Computed values

We ran r2SCAN on LaVC2 (space group Pnma) and found that its cell volume per atom is 14.0 A^3/atom.
When ZnBe2Se3 (space group Imm2) is calculated with r²SCAN+rVV10, the shear modulus is 46 GPa and the Young's modulus is 114 GPa.
We ran HSE06 on Cu8Mo3O16(SO4) (space group Pm) and found that its cell volume per atom is 13.4 A^3/atom.
We ran r2SCAN on Be5TiN4 (space group Pmma) and found that its cell volume per atom is 7.2 A^3/atom.
When Y4HfN5 (space group R-3m) is calculated with r2SCAN, the cell volume per atom is 13.9 A^3/atom.
We ran r2SCAN on Y2Hf3 (space group Cmcm) and found that its ρ is 8.79 g cm⁻³, its decomposition energy (negative if stable) is 65 meV per atom, its E_coh per atom is 5.40 eV per atom and its N(EF) is 0.62 per eV per atom.
When Pd2RhSbTe2 (space group Pnma) is calculated with r2SCAN, the ρ is 9.13 g cm⁻³, the E_coh per atom is 3.83 eV per atom and the N(EF) is 0.556 per eV per atom.
When La3Lu2Ga3O12 (space group Ia-3d) is calculated with r2SCAN, the heat of formation is -3.21 eV per atom.